Calculated properties

PBEsol run on coincidence interface of Ru(0001) with N-terminated WC-type TaN(0001), 16:13 coincidence cell, rotation angle 13.9°, TaN strained by 2.2% and 2.2% (remark: not checked against measurements; an idealized interface; its electronic or magnetic state is unsure) finished: work of cleaving inside the Ru, leaving its interfacial layer attached = 6.33 J m⁻²